DFT results

With WC, we obtain for cubic SnTiBa2O6 (No. 225) a formation energy of -2.84 eV/atom.
With PBEsol, we obtain for trigonal Ta5NbC6 (No. 164) a formation energy of -0.68 eV/atom.